Calculated properties

According to PBE, LaYCo4P4 (C2/m) has a net moment of 0.30 μB per atom.

According to PBEsol, WVO4 (P2/c) has a net moment of 0.49 μB per atom.